Calculated properties

Task: estimate the transition-state theory on rev-vdW-DF2//r2SCAN+rVV10 result for the reaction Si2H6(g) + H* → Si2H5* + H2(g) (exchange with a surface group; the molecule's Si atom gives one of its own H atoms to the leaving group, and takes the surface's) at a surface Si atom on H-covered Si(001)-2×1 (2.36 nm² cell) (remark: not checked against measurements).
Answer: lg(r/s⁻¹) per free surface site, gas → TS, 1 Torr, 400 °C -9.5, lg(r/s⁻¹) per free surface site, gas → TS, 1 Torr, 600 °C -6.4, lg(r/s⁻¹) per free surface site, gas → TS, 1 Torr, 800 °C -4.5, lg(r/s⁻¹) per free surface site, gas → TS, 1 Torr, 1000 °C -3.1, log10 of the rate coefficient in s⁻¹ for crossing the barrier out of the adsorbed state at 400 °C -1.2 and log10 of the rate coefficient in s⁻¹ for crossing the barrier out of the adsorbed state at 600 °C 2.3